DFT results

Calculations on SrCaMgAs2 (Cmc21) with r2SCAN+rVV10 yield a calculated density of 3.81 g/cm3, a formation energy with respect to competing phases of -23 meV per atom and an energy of cohesion of 3.72 eV atom⁻¹.

Calculations on bismuth oxysulphide (Pnnm) with r²SCAN yield a B0 of 57 GPa.

Calculations on Au2Pt (P-3m1) with r²SCAN yield a calculated density of 19.56 g/cm3, a formation energy with respect to competing phases of 12 meV per atom, an energy of cohesion of 4.16 eV atom⁻¹ and an electronic density of states at the Fermi level N(EF) of 0.41 per eV per atom.

Calculations on a (210)-oriented Al5Ni2Nd3 surface (P4/mbm) (spin-restricted) with r2SCAN+rVV10 yield a γ_surf of 1.5 J/m^2.

With AFQMC on cohesion (with the RPA's size correction), we obtain for germanium monoarsenide (R3m) an AFQMC atomization energy per atom of 3.524 eV atom⁻¹ and a correlation fraction of the cohesive energy (E_coh^corr/E_coh) of 56 %.

With diffusion Monte Carlo on cohesion (with LDA's fixed nodes, against r2SCAN+rVV10), we obtain for arsenenic acid (P21/c) a cohesive energy correction ΔE_coh from diffusion quantum Monte Carlo of -0.01 eV atom⁻¹.

Calculations on Ca3Pd7C2 (R-3m) with r²SCAN yield a formation energy of -0.3 eV atom⁻¹.

With r²SCAN, we obtain for SnPdCa (Pnma) a magnetic moment per atom of 0.0 μB per atom.

With r²SCAN, we obtain for CdPd12Mn3 (P4/mmm) a calculated density of 10.68 g/cm3, a formation energy with respect to competing phases of 7 meV per atom, an energy of cohesion of 4.09 eV atom⁻¹ and an electronic density of states at the Fermi level N(EF) of 0.82 per eV per atom.

With r²SCAN, we obtain for Mn3B (Pnma) a calculated density of 6.75 g/cm3, a formation energy with respect to competing phases of 18 meV per atom, an energy of cohesion of 4.19 eV atom⁻¹ and an electronic density of states at the Fermi level N(EF) of 0.27 per eV per atom.

With r²SCAN, we obtain for Zr4N3 (C2/m) a formation energy of -1.7 eV atom⁻¹.

Calculations on Cs3Mg2H7 (I4/mmm) with r²SCAN (remark: the crystal is unstable) yield a H2 release energy of -0.26 eV per molecule.